DFT results

We ran DFT (r2SCAN) on Na₃Ba₇Pt₂ [Cmmm, orthorhombic] and found that its states at Fermi level with spin-orbit coupling is 0.71 per eV per atom.
When CoGaCr₂O₆ [R3, rhombohedral] is calculated with r²SCAN+U, the volume is 9.4 Å³/atom.
We ran DFT (r2SCAN) on La₃Co₂Ga₉ [Immm, orthorhombic] and found that its states at the Fermi level per eV per atom of its element (La 5d) is 0.30, its states at the Fermi level per eV per atom of its element (La 4f) is 0.051, its states at the Fermi level per eV per atom of its element (Co 3d) is 0.54, its states at the Fermi level per eV per atom of its element (Ga 4s) is 0.019 and its states at the Fermi level per eV per atom of its element (Ga 4p) is 0.13.
When VPdB [Cmcm, orthorhombic] is calculated with DFT (r2SCAN), the electrons per atom (filled shells, V 3d) is 3.8, the band centre from the Fermi level (filled shells, V 3d) is -2.64 eV, the electrons per atom (filled shells, Pd 4d) is 9.2, the band centre from the Fermi level (filled shells, Pd 4d) is -3.33 eV, the electrons per atom (filled shells, B 2p) is 2.6 and the band centre from the Fermi level (filled shells, B 2p) is -5.09 eV.
We ran DFT (r2SCAN) on TiV₃W₂ [P3̄m1, trigonal] and found that its plasma frequency is 2.74 eV, its rms Fermi velocity is 2.84 ×10⁵ m/s, its resistivity times mean free path is 20.5 ×10⁻¹⁶ Ω m², its lowest plasma frequency is 2.18 eV, its highest plasma frequency is 2.99 eV and its resistivity times mean free path along best axis is 18.0 ×10⁻¹⁶ Ω m².
When PTeS3 [P21/c] is calculated with r²SCAN+rVV10 shifted to the HSE06 gap, the calculated onset above band gap is 0.18 eV, the onset of direct absorption at 10 per μm is 2.70 eV, the direct absorption at 589 nm is 6.2 per μm and the efficiency of an ideal solar cell 0.5 μm thick by direct absorption is 21.6 %.
When Sr₂Au₄ZnIn₃ [P4̄m2, tetragonal] is calculated with DFT (r2SCAN), the formation energy is -0.58 eV/atom.
We ran DFT (r2SCAN) on HfFe₄Al [F4̄3m, cubic] and found that its log moment slope with log volume is 1.52 and its hydrostatic bulk modulus is 137 GPa.
When TbAuIn [P-62m] is calculated with DFT (r2SCAN), the interband ε2 (3 eV) is 18 and the interband ε2 (5 eV) is 5.7.
We ran r²SCAN with spin–orbit coupling on LiTlCdSe₃ [Cm, monoclinic] and found that its r2SCAN gap with the coupling is 0.87 eV.
We ran r²SCAN+rVV10 on KLiHg₂Br₆ [R3̄, rhombohedral] and found that its quadrupole coupling size (Li) is 0.0066 MHz, its highest NQR line (Li) is 0.0033 MHz, its field gradient Vzz (Br) is 37.3 ×10²¹ V/m², its field gradient's asymmetry (Br) is 0.17, its quadrupole coupling size (Br) is 278 MHz and its highest NQR line (Br) is 140 MHz.
When YFeRuB₂ [I4̄m2, tetragonal] is calculated with DFT (r2SCAN), the resistivity times mean free path along worst axis is 17.0 ×10⁻¹⁶ Ω m² and the spin polarisation of current is 21 %.